r2SCAN+rVV10 run on La5YP6 in C2/m finished: ε2^inter(0.5 eV) = 10, ε2^inter(0.75 eV) = 10, ε2^inter(1 eV) = 9.3, ε2^inter(1.25 eV) = 8.5, ε2^inter(1.5 eV) = 8.2, ε2^inter(2 eV) = 8.3